First-principles data

gaseous ZnMe2(NHMe2) (name: (dimethylamine)dimethylzinc) was studied in binary-encounter-Bethe (BEB) theory on Hartree-Fock orbitals with an ωB97M-V threshold (remark: this method missed its lab check), where its maximum total electron-impact ionization cross section equals 17.0 Å².
gaseous GaMe2I (name: iododimethylgallium) was studied in binary-encounter-Bethe (BEB) theory on Hartree-Fock orbitals with an ωB97M-V threshold (remark: this method missed its lab check), where its maximum total electron-impact ionization cross section equals 14.1 Å².
gaseous Mo(CO)3 (name: tricarbonylmolybdenum) was studied in binary-encounter-Bethe (BEB) theory on G0W0 levels//ωB97X-D3(BJ) (remark: not checked against measurements), where its maximum total electron-impact ionization cross section equals 16.1 Å² and its energy of the electron-impact ionisation cross-section maximum equals 81 eV.
gaseous AsH2(NHMe) (name: (methylamino)arsine) was studied in binary-encounter-Bethe (BEB) theory on Hartree-Fock orbitals with an ωB97M-V threshold (remark: this method missed its lab check), where its maximum total electron-impact ionization cross section equals 9.95 Å².
gaseous Te(NH2)(NEtMe) (name: amido(ethylmethylamido)tellurium) was studied in binary-encounter-Bethe (BEB) theory on Hartree-Fock orbitals with an ωB97M-V threshold (remark: this method missed its lab check), where its maximum total electron-impact ionization cross section equals 17.6 Å².
Within binary-encounter-Bethe (BEB) theory on G0W0 levels//ωB97X-D3(BJ), gaseous LaCl3(py) (name: trichloro(pyridine)lanthanum) (remark: not checked against measurements) is found to have a maximum total electron-impact ionization cross section of 28.7 Å² and an energy of the electron-impact ionisation cross-section maximum of 70 eV.
gaseous SnCp (name: (cyclopentadienyl)tin) was studied in binary-encounter-Bethe (BEB) theory on G0W0 levels//ωB97X-D3(BJ) (remark: this method missed its lab check), where its maximum total electron-impact ionization cross section equals 17.6 Å².
gaseous AsH(NEtMe)2 (name: bis(ethylmethylamino)arsine) was studied in binary-encounter-Bethe (BEB) theory on Hartree-Fock orbitals with an ωB97M-V threshold (remark: this method missed its lab check), where its maximum total electron-impact ionization cross section equals 24.6 Å².